DFT results

| compound | symmetry | system | method | remark | E_rel (q = -1, from the q = -2 geometry) [eV] | Huang–Rhys factor on the q = -1 potential energy surface, starting from the q = -2 structure | effective harmonic phonon energy of the q = -1 potential energy curve in the -1/-2 configuration coordinate diagram [meV] | E_rel (q = -2, from the q = -1 geometry) [eV] | Huang–Rhys factor on the q = -2 potential energy surface, starting from the q = -1 structure | effective harmonic phonon energy of the q = -2 potential energy curve in the -1/-2 configuration coordinate diagram [meV] |
|---|---|---|---|---|---|---|---|---|---|---|
| monoclinic HfO2 | P21/c | Tc on Hf's site, net spin 2 μB at charge -1 and 1 μB at charge -2 | HISS | such values missed their lab check | 0.96 | 18 | 48 | 0.91 | 17 | 45 |